Simulation summary

pre-reaction adduct of Mo(CO)5 and SiH(OSiH3)3 on the gas-phase pathway to MoH(Si(OSiH3)3)(CO)5, singlet; second reactant: a molecular model of a hydride; surface modeled: silica by ωB97X-D3(BJ) => distance between the H and Si atoms whose bond is broken in the reaction 1.46 Å, bond order (Mayer) of the H–Si bond broken on going from reactants to products 1.00, r(Mo–H) for the bond made in the reaction 3.45 Å, Mayer bond order of the Mo–H bond formed in the reaction 0.00, r(Mo–Si) for the bond made in the reaction 3.37 Å, Mayer bond order of the Mo–Si bond formed in the reaction 0.00